Computed values

[r2SCAN with spin–orbit coupling] TiGeTe4 (space group Cmc2_1), positive charge carriers (holes) (remark: The undoped crystal's own electrons and holes change the coefficient by 10 μV/K or more up to 10¹⁸ per cm³ at 300 K, up to 10¹⁹ at 600 K and up to 10²⁰ at 900 K, and the second set's often at heavier doping and lower temperature too. Those values hang on the gap, and on giving electrons and holes the same relaxation time. r2SCAN usually makes a gap too narrow. HSE06 gives these bands a gap of 0.61 eV): S (900 K, doping 1e+18 cm⁻³) = 54 μV K⁻¹, S (900 K, doping 1e+19 cm⁻³) = 86 μV K⁻¹, S (900 K, doping 1e+20 cm⁻³) = 205 μV K⁻¹, S (900 K, doping 1e+21 cm⁻³) = 102 μV K⁻¹
[HSE06 with spin–orbit coupling] ordered In0.5Al0.5Te (space group I4/mcm): undoped electrical conductivity over relaxation time at 300 K = 0.045 ×10¹⁸ per Ω m s, undoped electrical conductivity over relaxation time at 600 K = 0.68 ×10¹⁸ per Ω m s, undoped electrical conductivity over relaxation time at 900 K = 2.1 ×10¹⁸ per Ω m s
[r²SCAN] Gd(OH)2Cl (space group P21/m): RMS atomic displacement (Gd, a axis, 298 K) = 0.081 Å, r.m.s. amplitude of vibration of gadolinium parallel to the b axis at 298 K = 0.067 Å, rms displacement of Gd along c at 298 K = 0.092 Å, RMS atomic displacement (O, a axis, 298 K) = 0.092 Å, r.m.s. amplitude of vibration of oxygen parallel to the b axis at 298 K = 0.090 Å, rms displacement of O along c at 298 K = 0.094 Å
[r2SCAN with spin–orbit coupling] D024 HfPt3 (space group P6_3/mmc), positive charge carriers (holes) (remark: The undoped crystal's own electrons and holes change the coefficient by 10 μV/K or more up to 10²⁰ per cm³ at 300 K, up to 10²¹ at 600 K and up to 10²¹ at 900 K, and the second set's often at heavier doping and lower temperature too. Those values, of which some even have their sign reversed, hang on the overlap, and on giving electrons and holes the same relaxation time. HSE06 gives these bands no gap): S (900 K, doping 1e+18 cm⁻³) = -1 μV K⁻¹, S (900 K, doping 1e+19 cm⁻³) = -1 μV K⁻¹, S (900 K, doping 1e+20 cm⁻³) = 2 μV K⁻¹, S (900 K, doping 1e+21 cm⁻³) = 38 μV K⁻¹